First-principles data

YMn2PN in Cmcm, (100) surface, 7.1 Å film by GGA-PBEsol → near-Fermi-level density of states (DOS, window half-width ≈ 0.2 eV) 0.773 states/eV per atom, spin polarization near the Fermi level -32.63 %, maximum spin magnetic moment on a single atom 1.836 μ_B
Ag2Cu7 in I4/mmm by LDA → near-Fermi-level density of states (DOS, window half-width ≈ 0.2 eV) 0.295 states/eV per atom
Sc2ZrNiAu2Al3, slab cut parallel to the (010) plane, t_film ≈ 12 Å, surface ∥ parent {10-10}_hex, Cu replacing the outermost Au by GGA-PBEsol → near-Fermi-level density of states (DOS, window half-width ≈ 0.2 eV) 0.654 states/eV per atom
Sc3CoGa3Sn2 in P-62m by r²SCAN → near-Fermi-level density of states (DOS, window half-width ≈ 0.2 eV) 0.410 states/eV per atom
ZrIrP in Pnma, (100) facet, 6.5 Å thick film by optB88-vdW → near-Fermi-level density of states (DOS, window half-width ≈ 0.2 eV) 0.538 states/eV per atom
NbRu5Al4 in P4/mmm, (110) facet, 8.6 Å thick film by HSE → near-Fermi-level density of states (DOS, window half-width ≈ 0.2 eV) 0.494 states/eV per atom
CaMg5Y4 in P4/mmm by SOGGA → near-Fermi-level density of states (DOS, window half-width ≈ 0.2 eV) 1.110 states/eV per atom
Ta5Mo2 in R-3m by LDA → near-Fermi-level density of states (DOS, window half-width ≈ 0.2 eV) 0.980 states/eV per atom
FeCo4 in I4/m, (110) surface, 13.2 Å film by BEEF-vdW → near-Fermi-level density of states (DOS, window half-width ≈ 0.2 eV) 1.107 states/eV per atom, spin polarization near the Fermi level -74.87 %, maximum spin magnetic moment on a single atom 2.649 μ_B
Ta5Co in C2/m, (100) facet, 19.2 Å thick film by HSE (remark: doubtful: the cells may be in different spin or electronic states, so their differences needn't come from the stated change) → near-Fermi-level density of states (DOS, window half-width ≈ 0.2 eV) 0.597 states/eV per atom
TiTa2Nb6 in C2/m, (001) facet, 5.0 Å thick film by r²SCAN → near-Fermi-level density of states (DOS, window half-width ≈ 0.2 eV) 1.390 states/eV per atom
ZrTi3Ge2 in I4mm, (100) facet, 3.7 Å thick film by HSEsol → near-Fermi-level density of states (DOS, window half-width ≈ 0.2 eV) 0.699 states/eV per atom